Formula; Theory; Remark; Activation energy including any defect formation (along [001]) [eV]; Activation energy including any defect formation (along [1-30]) [eV]; Activation energy in the easiest direction minus the bulk's [eV]; Activation energy in the easiest direction minus the bulk's, plus the segregation energy [eV]
Co diffusion along the Σ5 (310)[001] symmetric tilt grain boundary in fcc Ir; RPBE; the same calculation in r2SCAN missed its lab check; 1.85; 2.16; -1.96; -2.09